Computed values

B2S2Se in C2/c by r2SCAN+rVV10 → computed Eg 1.62 eV
SrCaTiO4 in P4/nmm by r2SCAN+rVV10 → magnetic moment 0.00 Bohr magnetons per atom
Nb2Mn3Al in P63/mmc by r2SCAN+rVV10 → modulus of elasticity in shear 107 GPa, tensile modulus 247 GPa
Al6O18Sr7Zr in R-3 by HSE06 → computed Eg 4.98 eV
O5Pd2S in P-1 by r2SCAN+rVV10 (remark: the magnetic order is undecided) → largest site-resolved magnetic moment 0.40 μB, spontaneous magnetization 0.00 T, Fermi-level spin polarization magnitude 0.00 %
Cr8B in Pmmm by r²SCAN → density ρ 6.58 g/cm3, energy above the convex hull of competing phases 33 meV per atom, atomization energy per atom 3.85 eV per atom, density of states at the Fermi level 0.19 per eV per atom
ordered In0.5Ga0.5RuO3 in R32 by r²SCAN → V/N 11.0 Å3/atom
In4C in P-1 by r²SCAN → density ρ 6.73 g/cm3, atomization energy per atom 3.43 eV per atom, density of states at the Fermi level 0.36 per eV per atom
Fe4N4Na in R-3m by r2SCAN+DMFT at 600 K with a fixed double counting → minimum of the magnetic-ion character at the VBM and at the CBM (DMFT, 0 if gapless or if the gap is set by a wide band) 0.00 %
CoMgSb2 in P-3m1 by r2SCAN+rVV10 → density ρ 6.67 g/cm3, energy above the convex hull of competing phases 71 meV per atom, atomization energy per atom 3.30 eV per atom, density of states at the Fermi level 0.33 per eV per atom
Bi3O15PaTh4 in R3m by r²SCAN → computed Eg 2.71 eV
As2Ca3Mg2S2 in R3m by r²SCAN → ΔHf -1.55 eV per atom
Th2AsON in I-4m2 by r2SCAN+rVV10 → density ρ 9.74 g/cm3, atomization energy per atom 7.25 eV per atom
Li2MnO6Si in P21/m by r²SCAN → V/N 9.3 Å3/atom
Al3LaRhSi2Y2 in Amm2, compare: mixture by BEEF-vdW against the same mixture → E(compound) − E(competing-phase mixture) in BEEF-vdW 19 meV per atom
B3CsF12Mg in R-3c by r²SCAN → ΔHf -3.28 eV per atom
CCuF6 in C2/m by r2SCAN+rVV10 → V/N 12.9 Å3/atom
B4AsP3 in P-43m by derived from diffusion Monte Carlo on cohesion (with LDA's fixed nodes) and from the RPA on formation and cohesion (on r2SCAN's orbitals) → RPA underbinding in the cohesive energy 0.24 eV per atom
FK2O5TaTc in Cmmm by HSE06 → computed lowest direct bandgap 2.27 eV
Ag4O5Ru in P-1 by r²SCAN → largest site-resolved magnetic moment 1.05 μB, spontaneous magnetization 0.00 T, Fermi-level spin polarization magnitude 0.00 %, energy of the lowest non-ferromagnetic order relative to the ferromagnetic state -23 meV per magnetic atom
Ge2MoS7 in C2/m by r2SCAN+rVV10 → ΔHf -0.34 eV per atom
Co2Pa in I41/amd by r²SCAN → largest site-resolved magnetic moment 0.90 μB, spontaneous magnetization 0.22 T, Fermi-level spin polarization magnitude 0.00 %
NH4Cu2F5·NH3 in Cc, (010) surface by r2SCAN+rVV10 → ionisation energy 6.42 eV
Y2PtAs2 in P63mc by r²SCAN → bulk modulus K 100 GPa
N5ScW2 in P-3 by r²SCAN (remark: the magnetic order is undecided) → magnetic moment 0.05 Bohr magnetons per atom
OsSe6 in P21 by r2SCAN+rVV10 → computed Eg 0.00 eV
Na4AlNH4 in Cmc21 by r2SCAN+rVV10 → computed lowest direct bandgap 2.75 eV
Co2Ge2MoTi in P-4m2, (001) slab, non-spin-polarized by r2SCAN+rVV10 (remark: may be polar) → surface energy σ 2.81 J m-2
MgO3Si in C2/m by r²SCAN → modulus of elasticity in shear 93 GPa, tensile modulus 229 GPa; vs measured: MgO3Si (perovskite, Pnma): shear modulus 184.2 GPa (298 K, Voigt-Reuss-Hill average); MgO3Si (phase not stated): Young's modulus 90 GPa (ceramic)
LiMn6O12 in P2/m by HSE06 → ΔHf -1.64 eV per atom
GeS3Se in I-42m by r2SCAN+rVV10 → ΔHf -0.17 eV per atom
CuLa2OP2 in C2/m by r2SCAN+rVV10 → ΔHf -1.96 eV per atom